Formula; Space group; System; Functional; Remark; Shear strain (engineering) at peak stress [%]
orthorhombic O2 Zr1; No. 29; polar orthorhombic, axes b < c < a, shear on the (001) plane along [100], other stress components relaxed; RPBE; "not checked against measurements; the functionals may not fail in the same way"; 3.0
cubic F1 Li1; No. 225; pure shear stress on the (111) plane in the [11-2] direction; RPBE; "not checked against measurements; in r2SCAN an instability sets in before the peak"; 35
In2O3; Ia-3; bixbyite-type structure, in shear on (011) along [100], other stresses relaxed; r²SCAN; "not checked against measurements; earlier instabilities weren't tested"; 24.5
orthorhombic C1 Mo2; No. 60; ζ-Fe2N type, a < c < b, shear system (100)[001] with the other five stress components relaxed; RPBE; not checked against measurements; 17.5
hexagonal C1 Si1; No. 186; 6H, (0001)[2-1-10] shear, all other stress components relaxed; r²SCAN; "not checked against measurements; the crystal gives way abruptly"; 31.5